DFT results

* hexagonal Ge3Si in P-6m2, neutral Ge-site vacancy (V_{Ge}) (site 3 of 3), supercell of 32 atoms: LDA calculated electronic gap between occupied and empty levels 0.000 eV
* HfSn3O8 in Cmmm, Bi substituting for Sn (site 1 of 2), 1 in 6: PBE calculated electronic gap between occupied and empty levels 0.000 eV
* In3BiAlSb3 in R3m: LDA calculated electronic gap between occupied and empty levels 0.000 eV
* trigonal CdSiMoO6 in P312, neutral Si self-interstitial (Si_{i}), supercell of 27 atoms: PBEsol calculated electronic gap between occupied and empty levels 0.048 eV
* triclinic Sb2SeTe2 in P1, Br replacing Te (Br_{Te}) (site 2 of 4), 1 of 12 replaced: LDA calculated electronic gap between occupied and empty levels 0.000 eV
* monoclinic Sn2Si3Ge5 in Cm: vdW-DF-C09 calculated electronic gap between occupied and empty levels 0.143 eV
* tetragonal GaVSe4 in I-4, Cd replacing Ga (Cd_{Ga}), with 12.5% cadmium: PBE calculated electronic gap between occupied and empty levels 0.000 eV
* hexagonal WCrSe4 in P-6m2, neutral Cr-site vacancy (V_{Cr}), supercell of 24 atoms: HSE06 (remark: doubtful: the moment doesn't fit the electron count, so bands are partly filled on this k-mesh) calculated electronic gap between occupied and empty levels 0.000 eV, M_tot per cell 4.5 μ_B, largest local spin magnetic moment μ_spin 2.575 μ_B
* hexagonal H4PF in P63mc, O replacing F (O_{F}), 1 of 6 replaced: PBEsol0 calculated electronic gap between occupied and empty levels 3.796 eV, M_tot per cell 1 μ_B, largest local spin magnetic moment μ_spin 0.404 μ_B
* chalcopyrite copper gallium diselenide in I-42d: PBEsol calculated electronic gap between occupied and empty levels 0.098 eV
* orthorhombic CdHg2Zn2Te5 in Imm2, neutral Hg self-interstitial (Hg_{i}), supercell of 30 atoms: PW91 calculated electronic gap between occupied and empty levels 0.000 eV
* HfZrTiSe6, In replacing Ti (In_{Ti}) in a sheet, 1 of 4 replaced: PBEsol calculated electronic gap between occupied and empty levels 0.000 eV